{"compound": "TiC(111)/4H-SiC(0001) interface with N substituted for C", "system": "3.05×10¹⁴ per cm²", "method": "r2SCAN meta-GGA", "remark": "a lone dopant may differ; an idealized interface; this method failed its lab check on Si and Ge", "ΔΦBn (doped − undoped) [eV]": 0.01}
{"compound": "tin impurity on the gallium site at the Al(001)/GaAs(001) interface, arsenic-terminated", "system": "1.56×10¹⁴ per cm²", "method": "r2SCAN meta-GGA", "remark": "the Fermi level reaches a band edge; an idealized interface; this method failed its lab check on Si and Ge", "ΔΦBn (doped − undoped) [eV]": -0.47}
{"compound": "C49-TiSi2(010)/Si(001) interface with Y substituted for Ti", "system": "1.69×10¹⁴ per cm²", "method": "r2SCAN meta-GGA", "remark": "a lone dopant may differ; an idealized interface; this method failed its lab check", "ΔΦBn (doped − undoped) [eV]": -0.04}
{"compound": "As segregated on the Si site at the C49-TiSi2(010)/Si(001) contact interface", "system": "1.69×10¹⁴ per cm²", "method": "HSE06 hybrid DFT", "remark": "an idealized interface; the same calculation in r2SCAN failed its lab check", "ΔΦBn (doped − undoped) [eV]": 0.10}
{"compound": "C49-TiSi2(010) contact on Si0.5Ge0.5(001) with In at the Ge or Si site of the interface", "system": "0.81×10¹⁴ per cm²", "method": "r2SCAN meta-GGA", "remark": "a nearly equal site gives another shift; the Fermi level reaches a band edge; an idealized interface; this method failed its lab check", "ΔΦBn (doped − undoped) [eV]": 0.12}
{"compound": "B segregated on the Si site at the C49-TiSi2(010)/Si(001) contact interface", "system": "0.84×10¹⁴ per cm²", "method": "r2SCAN meta-GGA", "remark": "another sort of site lies lower; an idealized interface; this method failed its lab check", "ΔΦBn (doped − undoped) [eV]": 0.27}
{"compound": "P in place of Si at the interface of TaSi2(10-10) on Si(001)", "system": "0.56×10¹⁴ per cm²", "method": "r2SCAN meta-GGA", "remark": "an idealized interface; this method failed its lab check", "ΔΦBn (doped − undoped) [eV]": 0.00}
{"compound": "Ge→P substitution at the PtGe2(100)/Ge(001) junction interface", "system": "1.55×10¹⁴ per cm²", "method": "HSE06 hybrid DFT", "remark": "the Fermi level reaches a band edge; a coarse k-mesh; a lone dopant may differ; an idealized interface; the same calculation in r2SCAN failed its lab check", "ΔΦBn (doped − undoped) [eV]": -0.02}
{"compound": "H_i at the TiSi(010)/Si(110) interface", "system": "1.59×10¹⁴ per cm²", "method": "HSE06 hybrid DFT", "remark": "an idealized interface; the same calculation in r2SCAN failed its lab check", "ΔΦBn (doped − undoped) [eV]": 0.08}
{"compound": "O_i at the NiSi(100)/Si(111) interface", "system": "0.65×10¹⁴ per cm²", "method": "r2SCAN meta-GGA", "remark": "another sort of site lies lower; an idealized interface; this method failed its lab check", "ΔΦBn (doped − undoped) [eV]": 0.01}
{"compound": "Si→C substitution at the Ti5Si3(0001)/Si(111) junction interface", "system": "0.49×10¹⁴ per cm²", "method": "r2SCAN meta-GGA", "remark": "another sort of site lies lower; an idealized interface; this method failed its lab check", "ΔΦBn (doped − undoped) [eV]": -0.02}
{"compound": "Pd in place of Co at the interface of CoSi2(001) on Si0.5Ge0.5(001)", "system": "0.81×10¹⁴ per cm²", "method": "r2SCAN meta-GGA", "remark": "an idealized interface; this method failed its lab check", "ΔΦBn (doped − undoped) [eV]": -0.06}
{"compound": "Si→P substitution at the PtSi(110)/Si(111) junction interface", "system": "0.65×10¹⁴ per cm²", "method": "r2SCAN meta-GGA", "remark": "the Fermi level reaches a band edge; an idealized interface; this method failed its lab check", "ΔΦBn (doped − undoped) [eV]": -0.21}
{"compound": "Ge→Ga substitution at the PtGe2(100)/Ge(001) junction interface", "system": "1.55×10¹⁴ per cm²", "method": "HSE06 hybrid DFT", "remark": "the Fermi level reaches a band edge; a coarse k-mesh; an idealized interface; the same calculation in r2SCAN failed its lab check", "ΔΦBn (doped − undoped) [eV]": 0.04}
{"compound": "Si→P substitution at the HfSi2(010)/Si(001) junction interface", "system": "0.42×10¹⁴ per cm²", "method": "r2SCAN meta-GGA", "remark": "an idealized interface; this method failed its lab check", "ΔΦBn (doped − undoped) [eV]": -0.02}
{"compound": "Ge→Ga substitution at the NiGe(010)/Ge(001) junction interface", "system": "0.78×10¹⁴ per cm²", "method": "r2SCAN meta-GGA", "remark": "the Fermi level reaches a band edge; an idealized interface; this method failed its lab check", "ΔΦBn (doped − undoped) [eV]": 0.00}